Simulation summary

ZnS (space group P63/mmc) was studied in WC (remark: doubtful: it includes the strain energy of another functional's geometry), where its E$_{f}$ equals -0.53 eV per atom. Measurements on ZnS (zincblende, F-43m) find a formation enthalpy of -206 kJ/mol, or -1.068 eV/atom (298.15 K).

Within PBEsol, MnCo$_{2}$Fe$_{3}$ (space group P4/mmm) is found to have an E$_{f}$ of 0.03 eV per atom.